Simulation summary

## Zn3Al2SnO8 (space group Cm)
r2SCAN results
first-shell ⟨d⟩ at the Zn site: 2.041 Å

## zinc metagermanate (space group Cm, #8)
PBE results
first-shell ⟨d⟩ at the Zn site: 2.096 Å